(10-10)-oriented hexagonal Al3Pd2IrY3 surface (#189), thickness t = 12.1 Å; HISS (remark: doubtful: it includes the strain energy of another functional's geometry); E_surf 1.35 J/m^2
(101)-oriented tetragonal Al3PtFe2 surface (#123), thickness t = 11.0 Å; SOGGA (remark: doubtful: it includes the strain energy of another functional's geometry); E_surf 2.55 J/m^2
(001)-oriented orthorhombic WMg3N3 surface (#63), thickness t = 11.1 Å; GGA-PBEsol; E_surf 1.09 J/m^2
Nb3Pd2 (I4/mmm), (101) surface, 11.0 Å film; HISS (remark: doubtful: it includes the strain energy of another functional's geometry); E_surf 2.51 J/m^2
(110)-oriented tetragonal PbSrSe2 surface (#123), thickness t = 18.4 Å; r²SCAN+SOC (remark: doubtful: it includes the strain energy of another functional's geometry); E_surf 0.18 J/m^2
(110)-oriented orthorhombic PtMo2Nb surface (#40), thickness t = 10.2 Å; HSE06 (remark: doubtful: it includes the strain energy of another functional's geometry); E_surf 2.75 J/m^2
(110)-oriented monoclinic Sn3AuNi surface (#14), thickness t = 9.2 Å; r²SCAN; E_surf 0.45 J/m^2
(10-10)-oriented hexagonal Zr6GeBi2 surface (#189), thickness t = 6.6 Å; HISS (remark: doubtful: it includes the strain energy of another functional's geometry); E_surf 1.46 J/m^2
Ba2CaS3 (Immm), (100) surface, 6.4 Å film; GGA-PBEsol; E_surf 0.85 J/m^2
(100)-oriented tetragonal IrFe8 surface (#139), thickness t = 8.5 Å; GGA-PBEsol; E_surf 2.93 J/m^2
(001)-oriented tetragonal InTa4 surface (#87), thickness t = 5.2 Å; WC (remark: doubtful: it includes the strain energy of another functional's geometry); E_surf 2.52 J/m^2
(100)-oriented tetragonal RuO2 surface (#136), thickness t = 6.7 Å; r²SCAN (remark: doubtful: it includes the strain energy of another functional's geometry); E_surf 1.75 J/m^2